Simulation summary

Compound & Space group & System & Functional & Remark & Highest phonon wavenumber at q = 0 (without LO–TO splitting) [1/cm] \\
\hline
tantalum nickel antimonide TaNi₆Sb & #123 & - & MACE-MPA-0 (machine-learned potential) & without LO-TO splitting & 236 \\
ScAgGa & P-62m & - & PET-OMat-S (machine-learned potential) & without LO-TO splitting & 206 \\
Ni₂Cu₇ intermetallic & #162 & - & DFT-PBEsol & without LO-TO splitting & 255 \\
Fr3HF2 & P-3m1 & - & PET-MAD-S 1.6+D3(BJ) (machine-learned potential) & without LO-TO splitting & 528 \\
lithium yttrium bromide LiYBr₄ & #10 & - & PET-OMAD-S+D3(BJ) (machine-learned potential) & without LO-TO splitting & 286 \\
Cu₈Pb intermetallic & #139 & - & SevenNet-0 (machine-learned potential) & without LO-TO splitting & 205 \\
SnSSe & #186 & (0001) in-plane biaxial strain of +3% & r2SCAN+D3(BJ) & without LO-TO splitting & 310 \\
Hf3Ni4Zn2 & C2/m & - & MACE-MPA-0 (machine-learned potential) & without LO-TO splitting & 195 \\